DFT results

When CdPb₃Ta₄O₁₄ (R3̄m) is calculated with DFT-HSE06, the energy of mixing from Pb2Ta2O7 and Cd2Ta2O7 in the Fd-3m structure is -27.90 meV/atom.

When Cd₃PbTa₄O₁₄ (R3̄m) is calculated with LC-ωPBE (remark: doubtful: it includes the strain energy of another functional's geometry), the energy of mixing from Pb2Ta2O7 and Cd2Ta2O7 in the Fd-3m structure is -21.41 meV/atom.